Calculated properties

Crystal & Space group & Case & Theory & Remark & Result \\
\hline
platinum dialuminide & Fm$\bar{3}$m, cubic & diffusion of interstitial Cl & r²SCAN & not checked against measurements; a lower, broken-up form of the interstitial isn't counted; an unconverged hop may be higher; the barrier differs much at the rougher settings that chose the path & 3D migration energy barrier E$_{m}$ without zero-point correction 0.32 eV; ZPE-corrected migration barrier for 3D diffusion 0.32 eV \\
tantalum & Im$\bar{3}$m, cubic & diffusion of interstitial C & r2SCAN+rVV10 on rescaled r2SCAN geometries & the same calculation in r2SCAN missed its lab check on diffusivities & 3D migration energy barrier E$_{m}$ without zero-point correction 1.56 eV; 3D diffusion barrier with r2SCAN zero-point correction 1.52 eV \\